DFT results

* interstitial Rh in amorphous Al3O3N, EF = (E_VBM + E_CBM)/2: r2SCAN+rVV10 on r2SCAN geometries (remark: not checked against measurements; a learned potential made the glass) equilibrium charge state 1 e
* Si (Fd-3m), Nb on Si's site at the perfect screw dislocation, Burgers vector 1/2⟨110⟩, line along ⟨110⟩, core structure: glide set, reconstructed with a double period, one defect per 15.4 Å of line: HSE06 on r2SCAN geometries (remark: not checked against measurements) equilibrium charge state q at the dislocation core for EF = E_VBM + Eg/2 0.00 e, stable q (bulk site, EF − EV = Eg/2) 0.00 e, +1/0 charge-state transition energy in the bulk crystal, away from the dislocation, referenced to the bulk valence band edge 0.40 eV, 0/-1 charge-state transition energy in the bulk crystal, away from the dislocation, referenced to the bulk valence band edge 0.66 eV
* GaAs (gallium arsenide) (#216), Ge on Ga's site at the Ga core of the Lomer edge dislocation, Burgers vector 1/2⟨110⟩, line along ⟨110⟩, glide plane (001), core structure: 5/7 ring, one defect per 16.0 Å of line: HSE06 on r2SCAN geometries (remark: not checked against measurements; the crystal between the cell's cores is strongly sheared) ground-state charge of the core-segregated defect, Fermi level 47% of the gap above the valence band edge 1 e, ground-state charge of the defect in bulk material away from the dislocation, Fermi level 47% of the gap above the valence band edge 1 e
* interstitial W in amorphous TiO2, EF = (E_VBM + E_CBM)/2: DD-PBE0 on r2SCAN geometries (remark: not checked against measurements; a learned potential made the glass) equilibrium charge state 6 e
* InP (indium phosphide) (#216), In vacancy at the P core of the perfect 60° dislocation, Burgers vector 1/2⟨110⟩, line along ⟨110⟩, glide plane (111), core structure: glide set, with a 5/7 ring and a single period, one defect per 16.7 Å of line: HSE06 on r2SCAN geometries (remark: not checked against measurements; a neighbour fills the vacancy at the core or in the bulk) ground-state charge of the core-segregated defect, Fermi level 63% of the gap above the valence band edge 1 e, ground-state charge of the defect in bulk material away from the dislocation, Fermi level 63% of the gap above the valence band edge 1 e, +3/+1 charge-state transition energy in the bulk crystal, away from the dislocation, referenced to the bulk valence band edge 0.39 eV, +1/-3 charge-state transition energy in the bulk crystal, away from the dislocation, referenced to the bulk valence band edge 1.08 eV
* BP (boron phosphide) (#216), Ge on P's site at the P core of the 30° Shockley partial, Burgers vector 1/6⟨112⟩, line along ⟨110⟩, glide plane (111), core structure: glide set, with its core atoms paired along the line, one defect per 12.8 Å of line: HSE06 on r2SCAN geometries (remark: not checked against measurements) equilibrium charge state q at the dislocation core for EF = E_VBM + Eg/2 -1 e, stable q (bulk site, EF − EV = Eg/2) -1 e
* an extra Sc atom in amorphous sp²-bonded BN, Fermi level at mid-gap: DD-PBE0 on r2SCAN geometries (remark: not checked against measurements; the glass is a bond-switching model; the guest binds to a flaw of the glass in some cells; an electronic state is unsure) equilibrium charge state 1 e
* an extra Rh atom in amorphous ZrO2, Fermi level at mid-gap: PBEsol on r2SCAN geometries (remark: not checked against measurements; a learned potential made the glass) equilibrium charge state 1 e
* interstitial Ru in amorphous Y2O3, EF = (E_VBM + E_CBM)/2: r2SCAN+rVV10 on r2SCAN geometries (remark: not checked against measurements; a learned potential made the glass) equilibrium charge state 2 e
* interstitial Ir in amorphous GeSe, EF = (E_VBM + E_CBM)/2: DFT (r2SCAN) (remark: not checked against measurements; a learned potential made the glass) equilibrium charge state 1 e
* interstitial In in amorphous La2O3, EF = (E_VBM + E_CBM)/2: HSE06 on r2SCAN geometries (remark: not checked against measurements; a learned potential made the glass; this method may prefer other sites) equilibrium charge state 1 e
* isolated Ge atom dissolved in a-SiO2 (OH:Si = 1:6), EF = (E_VBM + E_CBM)/2: PBEsol on r2SCAN geometries (remark: not checked against measurements; the glass is a bond-switching model; no lower charge was tried) equilibrium charge state 0.00 e
* interstitial Ir in amorphous GeS2, EF = (E_VBM + E_CBM)/2: r2SCAN+rVV10 on r2SCAN geometries (remark: not checked against measurements; a learned potential made the glass; no lower charge was tried; the guest binds to a flaw of the glass in some cells) equilibrium charge state -1 e
* interstitial Zn in amorphous GeO2, EF = (E_VBM + E_CBM)/2: HSE06 on r2SCAN geometries (remark: not checked against measurements; a learned potential made the glass) equilibrium charge state 2 e
* interstitial Ge in amorphous AlN, EF = (E_VBM + E_CBM)/2: r2SCAN+rVV10 on r2SCAN geometries (remark: not checked against measurements; a learned potential made the glass; no lower charge was tried) equilibrium charge state 0.00 e
* SiC (silicon carbide) (#186), Ge on Si's site at the Si core of the Frank partial of vacancy type, 4H polytype, b = 1/4[0001], line direction ⟨11-20⟩, fault plane (0001), lowest-energy core found, one defect every 12.3 Å along the line: HSE06 on r2SCAN geometries (remark: not checked against measurements) equilibrium charge state q at the dislocation core for EF = E_VBM + Eg/2 0.00 e, stable q (bulk site, EF − EV = Eg/2) 0.00 e, (+2/0) transition level above the bulk valence band maximum for the defect at the dislocation core 0.70 eV
* interstitial Ag in amorphous Zn2SiO4, EF = (E_VBM + E_CBM)/2: HSE06 on r2SCAN geometries (remark: not checked against measurements; a learned potential made the glass) equilibrium charge state 1 e
* interstitial Co in amorphous GeS2, EF = (E_VBM + E_CBM)/2: DD-PBE0 on r2SCAN geometries (remark: not checked against measurements; a learned potential made the glass; the guest binds to a flaw of the glass in some cells) equilibrium charge state 0.00 e
* AlN (aluminum nitride) (#186), Sc on Al's site at the threading screw (c-type) dislocation, pure screw, b = [0001] along its own line, minimum-energy core found, single defect in a cell 10.0 Å long along the line: HSE06 on r2SCAN geometries (remark: not checked against measurements) equilibrium charge state q at the dislocation core for EF = E_VBM + Eg/2 0.00 e, stable q (bulk site, EF − EV = Eg/2) 0.00 e, (0/-1) transition level above the bulk valence band maximum for the defect at the dislocation core 3.63 eV, (-1/-2) transition level above the bulk valence band maximum for the defect at the dislocation core 3.86 eV
* one excess Rh atom in amorphous Si-rich silicon nitride (SiN) hydrogenated to 13 at.% H, EF = (E_VBM + E_CBM)/2: DD-PBE0 on r2SCAN geometries (remark: not checked against measurements; the glass is a bond-switching model; no lower charge was tried) equilibrium charge state -1 e
* GaSb (F-43m), Si on Sb's site at the Ga core of the 30° Shockley partial, Burgers vector 1/6⟨112⟩, line along ⟨110⟩, glide plane (111), core structure: glide set, with its core atoms paired along the line, one defect per 17.3 Å of line: HSE06 on r2SCAN geometries (remark: not checked against measurements; an electronic state is unsure) equilibrium charge state q at the dislocation core for EF = E_VBM + Eg/2 -1 e, stable q (bulk site, EF − EV = Eg/2) -1 e
* interstitial Zn in amorphous Y2O3, EF = (E_VBM + E_CBM)/2: DFT (r2SCAN) (remark: not checked against measurements; a learned potential made the glass) equilibrium charge state 2 e
* an extra Zn atom in amorphous MgSiO3, Fermi level at mid-gap: r2SCAN+rVV10 on r2SCAN geometries (remark: not checked against measurements; a learned potential made the glass) equilibrium charge state 2 e
* Ge (germanium) (#227), C on Ge's site at the perfect screw dislocation, Burgers vector 1/2⟨110⟩, line along ⟨110⟩, core structure: glide set, reconstructed with a double period, one defect per 16.1 Å of line: HSE06 on r2SCAN geometries (remark: not checked against measurements; an electronic state is unsure) ground-state charge of the core-segregated defect, Fermi level 48% of the gap above the valence band edge 0.00 e, ground-state charge of the defect in bulk material away from the dislocation, Fermi level 48% of the gap above the valence band edge 0.00 e